Calculations on InGa3Al2N6 (Cm) (+3% biaxial strain in the (001) plane) with LDA yield an electron effective mass m* of 0.20 m0. Calculations on Zr2TiSiO8 (I-4m2) with MACE-MPA-0 (machine-learned potential) yield a C44 of 53.69 GPa. With LDA, we obtain for In3GaSbAs3 (R3m, #160) (biaxial ε∥ = +0.5%, (0001) plane) a V/N of 27.9 Å³ per atom. With RPBE, we obtain for Li2HOI (Pnma, #62) (sheared by +5.4% between the [100] and [010] axes) a strain energy per atom of 0.892 meV per atom and a shear stress of 0.254 GPa.